Calculated properties

formula  case  method  remark  result
oxygen vacancy with an added hydrogen atom near the interface of orthorhombic Hf0.5Zr0.5O2(100) deposited on amorphous SiO2  5.7 Å deep in a-SiO2, measured from interface 1  r2SCAN meta-GGA  one site in one model; this method missed its lab check  Si-H bond length (charge state +1) 1.455 Å; harmonic Si-H stretch wavenumber (charge state +1) 2386 cm-1; anharmonic Si-H stretch wavenumber (charge state +1) 2327 cm-1; harmonic Si-D stretch wavenumber (charge state +1) 1717 cm-1; anharmonic Si-D stretch wavenumber (charge state +1) 1686 cm-1
SiO2 on strained Si0.5Ge0.5(001), lattice-matched in-plane to Si  Si dangling bond (backed by two Si and one Ge, a centre of the Pb family) with added H near the interface, 0.9 Å from interface 1 on the Si0.5Ge0.5 side  r2SCAN meta-GGA  one site in one model; this method missed its lab check  Si-H bond length (charge state 0) 1.490 Å; harmonic Si-H stretch wavenumber (charge state 0) 2179 cm-1; anharmonic Si-H stretch wavenumber (charge state 0) 2112 cm-1; harmonic Si-D stretch wavenumber (charge state 0) 1568 cm-1; anharmonic Si-D stretch wavenumber (charge state 0) 1533 cm-1
a Si vacancy with added 2 H near the interface of pseudomorphic Si0.75Ge0.25 on Si(001)  3.4 Å into the Si0.75Ge0.25 from interface 1  r2SCAN meta-GGA  one site in one model; this method missed its lab check  Si-H bond length (charge state 0) 1.478 Å; harmonic Si-H stretch wavenumber (charge state 0) 2222 cm-1; anharmonic Si-H stretch wavenumber (charge state 0) 2139 cm-1; harmonic Si-D stretch wavenumber (charge state 0) 1598 cm-1; anharmonic Si-D stretch wavenumber (charge state 0) 1556 cm-1
Si vacancy with added 3 H near the interface of HfO2/SiO2 on Si(001)  depth 3.0 Å in the Si, upper (001) face against SiO2, interface 1  r2SCAN meta-GGA  one site in one model; this method missed its lab check  Si-H bond length (charge state 0) 1.485 Å; harmonic Si-H stretch wavenumber (charge state 0) 2194 cm-1; anharmonic Si-H stretch wavenumber (charge state 0) 2117 cm-1; harmonic Si-D stretch wavenumber (charge state 0) 1579 cm-1; anharmonic Si-D stretch wavenumber (charge state 0) 1539 cm-1